Simulation summary

[PBEsol+DMFT] MnZn6CoN2 (space group I4/mmm): largest screened d-shell local moment in the paramagnetic phase = 2.574 μ_B, max. d-shell μ_inst = 2.942 μ_B
[PBEsol+DMFT] YMoC2 (space group P63/mmc): largest screened d-shell local moment in the paramagnetic phase = 0.071 μ_B, max. d-shell μ_inst = 1.722 μ_B, quasi-particle mass in units of the bare band mass = 1.046
[PBEsol+DMFT] HfTi2Pt4Sb4 (space group I-42m, No. 121): largest screened d-shell local moment in the paramagnetic phase = 0.052 μ_B, max. d-shell μ_inst = 1.581 μ_B
[PBEsol+DMFT] NiGaSn (space group F-43m, No. 216): largest screened d-shell local moment in the paramagnetic phase = 0.019 μ_B, max. d-shell μ_inst = 0.953 μ_B, quasi-particle mass in units of the bare band mass = 1.084
[PBEsol+DMFT] ZnTiIrGa (space group F-43m, No. 216), on the lattice of MgTiIrGa: largest screened d-shell local moment in the paramagnetic phase = 0.000 μ_B, max. d-shell μ_inst = 1.607 μ_B
[PBEsol+DMFT] Ca3LaFe4C4 (space group I4mm, No. 107): largest screened d-shell local moment in the paramagnetic phase = 0.186 μ_B, max. d-shell μ_inst = 1.698 μ_B, quasi-particle mass in units of the bare band mass = 1.174
[PBEsol+DMFT] D022-Mn3Ga (space group I4/mmm), -1% uniaxial strain along [001]: largest screened d-shell local moment in the paramagnetic phase = 2.905 μ_B, max. d-shell μ_inst = 3.251 μ_B
[PBEsol+DMFT] Ba2CrVSO5 (space group I4mm, No. 107), on the lattice of Ba2CrNbSO5: largest screened d-shell local moment in the paramagnetic phase = 3.013 μ_B, max. d-shell μ_inst = 3.190 μ_B
[PBEsol+DMFT] TiSe (space group P63/mmc, No. 194), -1% uniaxial strain along [0001]: largest screened d-shell local moment in the paramagnetic phase = 0.201 μ_B, max. d-shell μ_inst = 1.655 μ_B, quasi-particle mass in units of the bare band mass = 1.304
[PBEsol+DMFT] La4CdNiO4 (space group Cmmm, No. 65): largest screened d-shell local moment in the paramagnetic phase = 0.964 μ_B, max. d-shell μ_inst = 1.071 μ_B
[PBEsol+DMFT] Ni6Te3Se (space group R3), on the lattice of Pd6Te3Se: largest screened d-shell local moment in the paramagnetic phase = 0.224 μ_B, max. d-shell μ_inst = 1.014 μ_B, quasi-particle mass in units of the bare band mass = 1.976
[PBEsol+DMFT] HfCo2Cu (space group P4/mmm, No. 123): largest screened d-shell local moment in the paramagnetic phase = 0.339 μ_B, max. d-shell μ_inst = 1.415 μ_B, quasi-particle mass in units of the bare band mass = 1.628
[PBEsol+DMFT] Ni5Ag3 (space group Cmmm, No. 65): largest screened d-shell local moment in the paramagnetic phase = 0.453 μ_B, max. d-shell μ_inst = 1.023 μ_B, quasi-particle mass in units of the bare band mass = 3.045
[PBEsol+DMFT] NiPt2Te6 (space group R-3, No. 148): largest screened d-shell local moment in the paramagnetic phase = 0.149 μ_B, max. d-shell μ_inst = 1.012 μ_B, quasi-particle mass in units of the bare band mass = 1.109
[PBEsol+DMFT] half-Heusler CoNbSb (space group F-43m, No. 216): largest screened d-shell local moment in the paramagnetic phase = 0.258 μ_B, max. d-shell μ_inst = 1.763 μ_B, quasi-particle mass in units of the bare band mass = 1.234
[PBEsol+DMFT] WRuAg2 (space group Cmcm, No. 63): largest screened d-shell local moment in the paramagnetic phase = 0.070 μ_B, max. d-shell μ_inst = 1.517 μ_B, quasi-particle mass in units of the bare band mass = 1.049